Computed values

[DD-r2SCAN] α-Al2O3 (R-3c), Cu on Al's site, net spin 1 μB at charge +1 and 2 μB at charge 0 (remark: such values missed their lab check): emission width at 0 K (electron capture at charge +1) = 0.76 eV
[DD-r2SCAN] ordered Hf0.5Zr0.5O2 (Pc), W-on-Hf substitution complexed with an interstitial H atom (W_Hf–H_i), M_tot = 1 μ_B at q = +2, M_tot = 2 μ_B at q = +1, metastable state at q = +2 (remark: the pair isn't bound at some charges; the host also self-traps holes; such values missed their lab check): emission width at 0 K (hole capture at charge +1) = 0.56 eV